Simulation summary

- hexagonal close-packed osmium, biaxial ε_∥ = -1.6%, (0001) plane: optB86b-vdW basal-plane ρλ 6.165 10⁻¹⁶ Ω m², bulk resistivity × MFP, c direction 4.249 10⁻¹⁶ Ω m², E_strain 21.77 meV/atom, average in-plane stress (tensile positive) -16.06 GPa
- α-scandium: PBE basal-plane ρλ 13.64 10⁻¹⁶ Ω m², bulk resistivity × MFP, c direction 4.986 10⁻¹⁶ Ω m²
- cobalt molybdenum silicide (CoMoSi₄) (#123): PBEsol basal-plane ρλ 16.57 10⁻¹⁶ Ω m², bulk resistivity × MFP, c direction 30.68 10⁻¹⁶ Ω m², Poisson's ratio (Hill) 0.236, isotropic aggregate V_P 8.037 km s⁻¹, transverse acoustic velocity v_T in polycrystalline form 4.722 km s⁻¹, elastic-constant Debye temperature T_D 672.2 K
- Al₂NbRu₃ intermetallic (#123): PBEsol basal-plane ρλ 13.81 10⁻¹⁶ Ω m², bulk resistivity × MFP, c direction 12.09 10⁻¹⁶ Ω m², Poisson's ratio (Hill) 0.285, isotropic aggregate V_P 6.566 km s⁻¹, transverse acoustic velocity v_T in polycrystalline form 3.598 km s⁻¹, elastic-constant Debye temperature T_D 495.2 K